First-principles data

formula, case, theory, remark, "energy of molecular adsorption, with negative values meaning bound [eV]"
OH-terminated amorphous HfO2 (6.7 OH nm⁻²), "tris(cyclopentadienyl)lanthanum adsorbed, 1.19 nm² surface unit cell", rev-vdW-DF2//r²SCAN+rVV10, not checked against measurements; one patch of a glass that a learned potential made, -1.31